hydroxylated (101) face of α-cristobalite SiO2 with 4.9 OH nm⁻² present as single silanols, band of the O-H stretch of weakly hydrogen-bonded OH bonded to Si (the higher in wavenumber of 2 such; 3 modes per cell) at the reacting site before the step O-H* + RuCpEt(CO)2 → O-Ru(C5H5)(CO)2* + C2H6, supercell cross-section 1.6 nm²
functional: rev-vdW-DF2
remark: such values missed their lab check in r2SCAN+rVV10
intensity-weighted harmonic frequency ΣI_iω_i/ΣI_i: 3622 cm^-1